Crystal & Symmetry & System & Functional & Remark & Result \\
\hline
monoclinic ZrO2 & No. 14 & technetium atom occupying a zirconium lattice site (TcZr), net spin 1 μB at charge -2 and 2 μB at charge -3 & DD-r²SCAN & the spin is unsure; a lower electronic state was found; one charge is never the lowest (negative U); such values missed their lab check & vertical optical transition energy for electron ionization at q = -3 2.40 eV \\
HfZrO4 & No. 7 & lanthanum atom occupying a zirconium lattice site (LaZr), net spin 2 μB at charge +1 and 1 μB at charge 0 & HISS & the same atoms are lower as another defect; the host also self-traps holes; such values missed their lab check & vertical photoionization energy for hole emission from charge state +1 2.45 eV \\
anatase (TiO2) & - & cobalt atom occupying a titanium lattice site (CoTi), net spin 2 μB at charge +1 and 1 μB at charge 0 & HISS & the same atoms are lower as another defect; a lower electronic state was found; the host also self-traps holes; such values missed their lab check & vertical photoionization energy for hole emission from charge state +1 2.82 eV \\
monoclinic HfO2 & No. 14 & complex formed by a silicon atom occupying a hafnium lattice site and a tungsten atom occupying a hafnium lattice site (SiHf–WHf), net spin 1 μB at charge +3 and 0 μB at charge +2 & DD-r²SCAN & the same atoms are lower as another defect; the host also self-traps holes; such values missed their lab check & vertical photoionization energy for hole emission from charge state +3 2.17 eV \\
hexagonal La2O3 & P-3m1 & Si on La's site, net spin 1 μB at charge 0 and 0 μB at charge -1, in a metastable form at charge -1 & HISS & one charge is never the lowest (negative U); depends on the cell's size; such values missed their lab check & vertical optical transition energy for electron ionization at q = -1 1.15 eV \\
beta-Ga2O3 & No. 12 & complex formed by a calcium atom occupying a gallium lattice site and a hydrogen interstitial (Ca(Ga)–H(i)), on the Ga site with 6 O neighbours at a mean 2.00 Å, net spin 1 μB at charge +1 and 0 μB at charge 0 & HISS & the host also self-traps holes; such values missed their lab check & vertical photoionization energy for hole emission from charge state +1 2.62 eV \\
rutile GeO2 & - & arsenic atom occupying a germanium lattice site (AsGe), net spin 1 μB at charge 0 and 0 μB at charge -1 & HISS & one charge is never the lowest (negative U); such values missed their lab check & vertical optical transition energy for electron ionization at q = -1 2.33 eV; vertical photoluminescence energy for hole capture at charge -1 2.71 eV \\
3C-SiC & - & carbon interstitial (C(i)), net spin 1 μB at charge +1 and 2 μB at charge 0 & HSE06 & the spin is unsure; such energies were too low in their lab check & vertical optical transition energy for electron ionization at q = 0 1.02 eV; vertical photoluminescence energy for hole capture at charge 0 1.20 eV \\
cubic Y2O3 & - & titanium atom occupying an yttrium lattice site (TiY), on the Y site with 6 O neighbours at a mean 2.28 Å, net spin 1 μB at charge 0 and 2 μB at charge -1 & HSE06 & such energies were too low in their lab check & vertical optical transition energy for electron ionization at q = -1 1.69 eV \\
alpha-quartz SiO2 & - & complex formed by a carbon atom occupying an oxygen lattice site and a lithium interstitial (C(O)–Li(i)), net spin 1 μB at charge +2 and 2 μB at charge +1, in a metastable form at charge +1 & HISS & one charge is never the lowest (negative U); the pair isn't bound at some charges; such values missed their lab check & vertical optical transition energy for electron ionization at q = +1 6.63 eV; vertical photoluminescence energy for hole capture at charge +1 2.34 eV \\
α-Al2O3 & No. 167 & arsenic atom occupying an aluminum lattice site (AsAl), net spin 1 μB at charge -3 and 0 μB at charge -4, in a metastable form at charge -3 & r²SCAN & one charge is never the lowest (negative U); an unsure charge correction; such energies were too low in their lab check & vertical optical transition energy for electron ionization at q = -4 2.75 eV; vertical photoluminescence energy for hole capture at charge -4 4.40 eV \\
zinc-blende CdTe & - & chromium atom occupying a cadmium lattice site (CrCd), net spin 4 μB at charge 0 and 5 μB at charge -1 & r²SCAN & such energies were too low in their lab check & vertical optical transition energy for electron ionization at q = -1 0.25 eV; vertical photoluminescence energy for hole capture at charge -1 0.93 eV \\